DFT results

| compound | space group | theory | result |
|---|---|---|---|
| Cl2 F2 K1 Sc1 | P4/mmm, tetragonal | r2SCAN shifted to the HSE06 gap | refractive index perpendicular to the c axis at 589 nm 1.56; index of refraction for c-polarized light (589 nm) 1.68 |
| FrLiF2 | C2/c | r2SCAN shifted to the HSE06 gap with spin–orbit coupling | n at 589 nm along the indicatrix axis 5° from the crystallographic c axis 1.55; n (λ = 589 nm, E nearly ⊥ bc) 1.56; refractive index for 589 nm light polarised parallel to the b-axis 1.56 |